DFT results

r²SCAN run on m-HfO2, N dopant on an O site (N_O), on O bonded to 3 Hf at 2.08 Å on average, magnetization 0 μB per cell at charge +5 and 1 μB per cell at charge +4 (remark: it has rearranged away from the named sites; a lower electronic state was found; an unsure charge correction; one charge would lose its carrier to a band; such energies were too low in their lab check) finished: vertical emission energy for recombination of a conduction band electron with the defect in charge state +5 = 3.46 eV
ωB97M-V//PBE0-D3(BJ) run on gas-phase reaction Te(OEt)2 + H2O → Te(OH)(OEt) + EtOH (remark: not checked against measurements) finished: enthalpy change of the reaction at 298 K = 11.2 kJ mol⁻¹, ΔrG (298 K, 1 bar) = 2 kJ mol⁻¹, ΔrG (500 K, 1 bar) = -6 kJ mol⁻¹, ΔrG (700 K, 1 bar) = -14 kJ mol⁻¹
GGA-PBEsol run on rutile SnO2, stress-free, space group P42/mnm, the ideal rutile cell's axes a ≤ b, single domain at 0 K and fixed strain (remark: the same calculation in r2SCAN+rVV10 missed its lab check; the gap is narrow, which makes responses unsure) finished: static dielectric constant along a = 13.5, static permittivity in the b direction = 13.5, static dielectric constant along c = 10.4
rev-vdW-DF2 run on HfI3 [P6_3/mcm, No. 193] (remark: has imaginary modes) finished: cell volume per atom = 37.9 Å^3/atom